| compound | case | functional | remark | initial-state In 1s binding-energy shift (relative to its element's mean in the defect-free film) [eV] | initial-state In 1s binding-energy shift (relative to the same atom without the defect) [eV] |
|---|---|---|---|---|---|
| indium gallium oxide (amorphous, 1 In per 2 Ga) | In atom (bonded to 6 O; 3.80 Å from the defect) at an O vacancy holding one H (charge +1; as H on metal; the missing O was bonded to 3 Ga; nearest metals Ga at 1.6 Å, Ga at 2.8 Å, Ga at 2.9 Å, In at 3.1 Å and Ga at 3.5 Å) | r²SCAN | not checked against measurements; a learned potential made the glass; without the cell's charged background, about 0.2 eV higher per unit of positive charge; with the core hole its sign may differ | -0.43 | -0.11 |